Computed values

[PBEsol on HSE06 geometries] alpha-gallium mononitride, arsenic substituting for nitrogen, charge +1, spin 1/2, about C1 symmetry, nucleus: Ga with 4 N at 1.96 to 1.97 Å, 3.27 Å from the atom with the most spin (remark: the sign means little, as η is near 1): ⁶⁹Ga nuclear quadrupole coupling eQV_zz/h = -3.54 MHz